Crystal; Space group; Case; Functional; ⁷⁵As NQCC [MHz]; net unpaired spin inside the atomic Voronoi polyhedron [electrons]
zinc-blende GaAs; F-43m; Zr on Ga's site, charge 0, spin 1/2, about D2 symmetry, nucleus: As with 4 Ga at 2.44 to 2.46 Å, 6.2 Å from the atom with the most spin, mean of 4 alike; DD-PBE0 on HSE06 geometries; -4.58; 0.003